Calculated properties

Rb2KYF6 [P21/c]
functional: r2SCAN
electrons per atom (filled shells, F 2p): 5.7
band centre from the valence band top (filled shells, F 2p): -0.54 eV

Cu2Ni5Ta [I4/mmm]
functional: r2SCAN
permittivity at 633 nm (ε1): -7.7
permittivity at 633 nm (ε2): 35